Crystal & Symmetry & Case & Theory & Remark & ⁶⁹Ga isotropic hyperfine coupling [MHz] & Anisotropic part (A∥ − a$_{iso}$)/2 of the ⁶⁹Ga hyperfine interaction [MHz] \\
\hline
beta-Ga$_{2}$O$_{3}$ & C2/m & As$_{\mathrm{O}}$, charge +2, spin 1/2, on the O site with 3 Ga at a mean 1.91 Å, about C1 symmetry, nucleus: Ga with 5 O at 1.91 to 2.07 Å and 1 As at 2.48 Å, 2.48 Å from the atom with the most spin & HSE06 & this charge is never the stable one; the isotropic part lacks core polarization & 210 & 18.5 \\